trigonal ScAl3S4F4 in No. 156, on the lattice of Al3GaS4F4 by rVV10 -> computed minimum direct band gap 3.433 eV
tetragonal Pb2NiO3F in No. 129 by r2SCAN+rVV10 -> E_f -1.43 eV/atom